Ti5Mo3C2N2 (C2), +6.75% shear strain between [100] and [010] by HSE06 => theoretical energy gap 0.0 eV